Within r2SCAN, Zn substituting for Ga in Mg4RhGa [I4/mcm] (1 in 4) is found to have a N(E) within ~0.4 eV of EF of 0.366 states/eV per atom.
Neutral He at an interstitial site in tetragonal PdNiGe [P4/nmm] (24-atom cell) was studied in TM, where its N(E) within ~0.4 eV of EF equals 0.243 states/eV per atom.
Within r2SCAN, Ni substituting for Pd (site 3 of 3) in HfPd3Te7Se [P3m1] (1 in 9) is found to have a N(E) within ~0.4 eV of EF of 0.412 states/eV per atom.
Within optB88-vdW, a neutral vacancy on the Nb sublattice (site 3 of 3) in monoclinic Nb₂TiC₃ [C2/m] (36-atom cell) is found to have a N(E) within ~0.4 eV of EF of 0.299 states/eV per atom.
Within HISS, Hf substituting for Sc (6-fold site) in Sc2CoSiGe [C2/m] (1 in 12) is found to have a N(E) within ~0.4 eV of EF of 0.376 states/eV per atom.
A neutral vacancy on the Ti sublattice in cubic Ti₂MnFe [Fm3̄m] (32-atom cell) was studied in r2SCAN+rVV10 (remark: doubtful), where its N(E) within ~0.4 eV of EF equals 0.671 states/eV per atom, its spin polarization ratio near the Fermi energy equals -13.81 %, its total spin magnetic moment of the cell equals 16.12 μ_B and its largest atomic spin magnetic moment equals 3.160 μ_B.
Within rVV10, Mo6MnTe6 [C2/m] (remark: not the ground state) is found to have a N(E) within ~0.4 eV of EF of 0.266 states/eV per atom, a spin polarization ratio near the Fermi energy of -20.69 % and a largest atomic spin magnetic moment of 4.154 μ_B.
Within PBEsol, Au substituting for Cu (site 4 of 4) in Mo3Cu4Al4 [Cm] (1 in 12) is found to have a N(E) within ~0.4 eV of EF of 0.539 states/eV per atom.
A neutral vacancy on the I sublattice in tetragonal Cs₂TcBr₄I₂ [I4/mmm] (36-atom cell) was studied in r2SCAN+SOC (remark: doubtful: a missing or small moment may come from starting with too little spin, or none), where its N(E) within ~0.4 eV of EF equals 0.833 states/eV per atom.
A Zr dopant on a Hf site in orthorhombic Hf₂TaNbGe₂ [Immm] (1 in 10) was studied in r2SCAN-L, where its N(E) within ~0.4 eV of EF equals 0.477 states/eV per atom.
Within HSE06, a Pb dopant on a vanadium site in tetragonal MgV₂O₄ [I4₁/amd] (1 in 8) is found to have a N(E) within ~0.4 eV of EF of 0.150 states/eV per atom, a spin polarization ratio near the Fermi energy of 26.95 %, a total spin magnetic moment of the cell of 1 μ_B and a largest atomic spin magnetic moment of 1.644 μ_B.
A neutral Ni antisite on the Mn site in orthorhombic Mn₂Ni₅Si [Pbam] (32-atom cell) was studied in r2SCAN, where its N(E) within ~0.4 eV of EF equals 0.531 states/eV per atom, its spin polarization ratio near the Fermi energy equals -19.71 %, its total spin magnetic moment of the cell equals 36.32 μ_B and its largest atomic spin magnetic moment equals 3.689 μ_B.
Within r2SCAN, neutral H at an interstitial site in rhombohedral Y₈As₃PS₃ [R3̄m] (30-atom cell) is found to have a N(E) within ~0.4 eV of EF of 0.341 states/eV per atom.
Within r2SCAN+D3(BJ)-ATM+SOC, neutral C at an interstitial site in orthorhombic Ti₃Pt₂PdZnIn₂ [Amm2] (27-atom cell) is found to have a N(E) within ~0.4 eV of EF of 0.580 states/eV per atom.
rhombohedral MgCd₃PdPtCu₆ [R3m] was studied in r2SCAN, where its N(E) within ~0.4 eV of EF equals 0.283 states/eV per atom and its formation energy referenced to the R3̄m phases of Mg₄PdPtCu₆ and Cd₄PdPtCu₆ equals -14.36 meV atom⁻¹.
monoclinic NiNbO₄ [C2/m] was studied in r2SCAN+rVV10, where its N(E) within ~0.4 eV of EF equals 0.367 states/eV per atom.
Sr2NiPt3SiGe3 [P-4m2] was studied in HSE06, where its N(E) within ~0.4 eV of EF equals 0.405 states/eV per atom and its formation energy referenced to the P4̄m2 phases of Sr₂NiPt₃Si₄ and Sr₂NiPt₃Ge₄ equals 3.880 meV atom⁻¹.
A neutral vacancy on the Se sublattice (next to 3 In and 1 Sn) in rhombohedral SnGeIn₄Se₈ [R3m] (28-atom cell) was studied in HSE06, where its N(E) within ~0.4 eV of EF equals 0.029 states/eV per atom.
Sb substituting for Ge in Sr2Rh5Ge4 [Fmmm] (1 in 12) was studied in r2SCAN, where its N(E) within ~0.4 eV of EF equals 0.360 states/eV per atom.
trigonal Nb₅WC₃N₃ [P3m1] was studied in AM05, where its N(E) within ~0.4 eV of EF equals 0.393 states/eV per atom.
A neutral Sc antisite on the La site in tetragonal LaScPd₆ [P4/mmm] (32-atom cell) was studied in OFR2, where its N(E) within ~0.4 eV of EF equals 0.562 states/eV per atom.
monoclinic SnGe₆Si [Cm] was studied in revTPSS, where its N(E) within ~0.4 eV of EF equals 0.055 states/eV per atom.
Within MS-B86bl, L12 NbRu₃ [Pm3̄m] is found to have a N(E) within ~0.4 eV of EF of 1.079 states/eV per atom.
Within PBEsol, tetragonal MoPd₁₂Sn₃ [P4/mmm] is found to have a N(E) within ~0.4 eV of EF of 0.515 states/eV per atom, a spin polarization ratio near the Fermi energy of 12.03 % and a largest atomic spin magnetic moment of 0.632 μ_B.